Compound  Symmetry  Theory  Mixing enthalpy with respect to I41md BaPdTe and I41md BaPtTe [meV per atom]
Ba4PdPt3Te4  C2  HISS  0.500